First-principles data

Within r2SCAN meta-GGA, a (101)-oriented surface of BaTe<sub>3</sub>O<sub>9</sub> [No. 11] (atoms: as cut) is found to have an E<sub>vac</sub> − E<sub>VBM</sub> (semilocal DFT) of 2.70 eV and an electron affinity (semilocal DFT) of 0.17 eV. Within r²SCANh, Ag<sub>15</sub>Ge<sub>2</sub>P<sub>15</sub>N<sub>32</sub> [No. 1] is found to have a static relative permittivity of 15.2. Within r2SCAN meta-GGA, a (110)-oriented surface of La<sub>3</sub>Si<sub>2</sub>O [No. 15] (remark: on (110), with the saddle 0.07 eV below the gas) is found to have a DFT-r2SCAN reaction barrier for H<sub>2</sub> dissociation starting from the free molecule and clean surface of 0 eV. F<sub>O</sub> in Ca<sub>2</sub>(Se<sub>2</sub>O<sub>5</sub>)(SeO<sub>3</sub>) [No. 2] was studied in the study of a defect in HSE06 (on r²SCAN's structures), where its defect acceptor charge transition level (CTL) relative to E<sub>V</sub> from the HSE06 hybrid functional equals 2.84 eV, its deepest defect level from the nearest band edge (HSE06) equals 2.26 eV and its HSE06 dopant donor ionization energy E<sub>C</sub> − E<sub>D</sub> equals 2.26 eV. A (112)-oriented surface of PtSbAs [No. 62] was studied in DFT-LDA, where its γ<sub>surf</sub> equals 0.97 J/m2. Li<sub>2</sub>TiN<sub>2</sub> [No. 137] was studied in r2SCAN meta-GGA, where its modulus of elasticity in shear equals 65 GPa and its tensile modulus equals 163 GPa. Within r2SCAN meta-GGA, Li3Zr16Zn29 [R32] is found to have a magnetic moment of 0.37 Bohr magnetons per atom. Within r2SCAN meta-GGA, a (10-10)-oriented surface of Sr<sub>3</sub>Ga<sub>3</sub>Ge<sub>2</sub>SbO<sub>14</sub> [No. 150] is found to have a γ<sub>surf</sub> of 1.04 J/m2. Gd16MnSi7O40 [P1] was studied in r2SCAN meta-GGA, where its K<sub>0</sub> equals 133 GPa. Within r²SCAN+U, CoMnO<sub>4</sub> [No. 15] is found to have a K<sub>0</sub> of 113 GPa. RbBa<sub>2</sub>PCl<sub>2</sub> [No. 164] was studied in HSE06 hybrid DFT, where its computed smallest direct gap equals 2.11 eV and its computed band-gap energy (incl. SOC) equals 2.10 eV. Within r2SCAN meta-GGA, ZnBe<sub>4</sub>S<sub>5</sub> [No. 82] is found to have a computed energy gap of 3.68 eV.